DFT results

- O + Nb system (two neutral atoms in free space), lowest electronic state found, classical scattering by the repulsive part of the potential, Nb striking O at rest, by laboratory energy: scalar-relativistic r2SCAN (remark: not checked against measurements) nuclear stopping cross section (at 681 eV) 427 eV Å², nuclear stopping cross section (at 2042 eV) 808 eV Å², nuclear stopping cross section (at 6807 eV) 1350 eV Å², nuclear stopping cross section (at 20421 eV) 1820 eV Å²
- Rb + Ba system (two neutral atoms in free space), lowest electronic state found, classical scattering by the repulsive part of the potential, Ba striking Rb at rest, by laboratory energy: scalar-relativistic r2SCAN (remark: not checked against measurements) nuclear stopping cross section (at 261 eV) 751 eV Å², nuclear stopping cross section (at 782 eV) 1340 eV Å², nuclear stopping cross section (at 2607 eV) 2330 eV Å², nuclear stopping cross section (at 7820 eV) 3690 eV Å²
- Ca + Hf system (two neutral atoms in free space), lowest electronic state found, classical scattering by the repulsive part of the potential, Hf striking Ca at rest, by laboratory energy: scalar-relativistic r2SCAN (remark: not checked against measurements) nuclear stopping cross section (at 545 eV) 693 eV Å², nuclear stopping cross section (at 1636 eV) 1280 eV Å², nuclear stopping cross section (at 5454 eV) 2330 eV Å², nuclear stopping cross section (at 16361 eV) 3660 eV Å²
- Br + Sr system (two neutral atoms in free space), lowest electronic state found, classical scattering by the repulsive part of the potential, Br striking Sr at rest, by laboratory energy: scalar-relativistic r2SCAN (remark: not checked against measurements) nuclear stopping cross section (at 191 eV) 476 eV Å², nuclear stopping cross section (at 574 eV) 842 eV Å², nuclear stopping cross section (at 1912 eV) 1440 eV Å², nuclear stopping cross section (at 5736 eV) 2290 eV Å²